DFT results

[DFT (PBEsol)] CuY3 in P4/mmm, #123, (110) surface plane, d_slab = 4.9 Å: work function = 2.94 eV
[HISS] SnTaZr2Se8 in Pm, #6, atomically thin sheet, 2-layer-thick film: work function = 5.52 eV
[r²SCAN+rVV10] CoMnTe2 in P-4m2, #115, atomically thin sheet, 2-layer-thick film (remark: doubtful): work function = 4.99 eV
[DFT (r2SCAN)] VSi2O6 in C2/c, #15, (001) surface plane, d_slab = 7.5 Å: work function = 7.17 eV